DFT results

Ba₃Pd₄Ag₂ (C2/m, #12) by r2SCAN meta-GGA -> volume-normalized absorption cross section of a small nanosphere in water (400–700 nm) 21 μm²/μm³, volume-normalized absorption cross section of a small nanosphere in water (700–1350 nm) 7.4 μm²/μm³